Calculated properties

PBEsol gives Si: the Si(001) surface with 2 B, 1 P and 2 H added, and 2 Si removed, structure 03a628 a total energy change from the initial state of -2.19 eV.